Computed values

NaGaZrO4 (Pmc21) | r2SCAN | E<sub>f</sub>: -2.7 eV/atom
TiPt<sub>5</sub>Be<sub>4</sub> (P4/mmm) | r2SCAN | E<sub>f</sub>: -0.8 eV/atom
orthorhombic YMnO3 (Pnma) | r2SCAN | E<sub>f</sub>: -3.0 eV/atom
BaAg<sub>2</sub>Se<sub>2</sub> (C2/m) | r2SCAN+rVV10 | E<sub>f</sub>: -1.0 eV/atom